{"formula": "Au2 Cu1 Sn4", "sg": "C2/m, no. 12", "case": "(001) face, 5.9 Å thin film", "xc": "HSE12", "density of states within about 0.2 eV of the Fermi level [states/eV per atom]": 0.327}
{"formula": "Mo1 Nb2 Ti1", "sg": "Fm-3m, no. 225", "case": "(110) face, 9.1 Å thin film", "xc": "DFT-LDA", "density of states within about 0.2 eV of the Fermi level [states/eV per atom]": 1.475}
{"formula": "Al1 Mg1 Ni2", "sg": "P4/mmm, no. 123", "case": "(110) face, 6.1 Å thin film", "xc": "HSE", "density of states within about 0.2 eV of the Fermi level [states/eV per atom]": 0.436}
{"formula": "Ba5 Ga1 Mg4", "case": "(110) film, approximately 9 Å thick, {110} in cubic notation, with tin replacing the outermost gallium", "xc": "r²SCAN", "density of states within about 0.2 eV of the Fermi level [states/eV per atom]": 0.947}
{"formula": "Bi1 In2 Sr1", "sg": "Pmmn, no. 59", "case": "(100) face, 4.9 Å thin film", "xc": "r²SCAN", "density of states within about 0.2 eV of the Fermi level [states/eV per atom]": 0.382}
{"formula": "NiPt", "sg": "P3m1", "case": "(11-20) surface, 6.7 Å film", "xc": "HSE", "density of states within about 0.2 eV of the Fermi level [states/eV per atom]": 0.272, "spin polarisation near the Fermi level [%]": 17.87, "largest spin moment on one atom [μB]": 1.436}
{"formula": "Ge2 Hf2 Ni1", "sg": "C2/m, no. 12", "case": "(010) face, 7.8 Å thin film", "xc": "r²SCAN", "density of states within about 0.2 eV of the Fermi level [states/eV per atom]": 0.722}
{"formula": "Sn2 Y1 Zn1", "sg": "P4/nmm, no. 129", "xc": "r²SCAN", "density of states within about 0.2 eV of the Fermi level [states/eV per atom]": 0.377}
{"formula": "C1 N2 V1 Zr2", "sg": "Imm2, no. 44", "case": "(010) face, 9.0 Å thin film", "xc": "GGA-PBEsol", "density of states within about 0.2 eV of the Fermi level [states/eV per atom]": 0.383}
{"formula": "Ag1 Mg1 Sr2", "sg": "P4/mmm, no. 123", "case": "(110) face, 5.5 Å thin film", "xc": "mBEEF", "remark": "doubtful", "density of states within about 0.2 eV of the Fermi level [states/eV per atom]": 1.059}
{"formula": "O1 Ti6", "sg": "Cmmm, no. 65", "xc": "GGA-PBEsol", "density of states within about 0.2 eV of the Fermi level [states/eV per atom]": 0.756}
{"formula": "Cr1 O4 Ru1", "sg": "Cmmm, no. 65", "case": "(010) face, 9.6 Å thin film", "xc": "r²SCAN+rVV10", "remark": "doubtful", "density of states within about 0.2 eV of the Fermi level [states/eV per atom]": 0.429, "spin polarisation near the Fermi level [%]": 37.55, "largest spin moment on one atom [μB]": 2.075}
{"formula": "N1 Ti1 Zr2", "sg": "P6_3/mmc, no. 194", "case": "(11-20) face, 6.3 Å thin film", "xc": "HSE", "density of states within about 0.2 eV of the Fermi level [states/eV per atom]": 0.746}
{"formula": "Co2 Ga2 Ge1", "sg": "P-3m1, no. 164", "case": "(10-10) face, 3.4 Å thin film", "xc": "r²SCAN", "density of states within about 0.2 eV of the Fermi level [states/eV per atom]": 0.763}
{"formula": "Fe3 Pt4 Ti2", "sg": "C2/m, no. 12", "case": "(001) face, 23.0 Å thin film", "xc": "GGA-PBEsol", "density of states within about 0.2 eV of the Fermi level [states/eV per atom]": 0.853, "spin polarisation near the Fermi level [%]": -23.59, "largest spin moment on one atom [μB]": 3.000}
{"formula": "Rh2 Si1", "sg": "Pnma, no. 62", "case": "(010) face, 7.8 Å thin film", "xc": "r²SCAN", "density of states within about 0.2 eV of the Fermi level [states/eV per atom]": 0.798}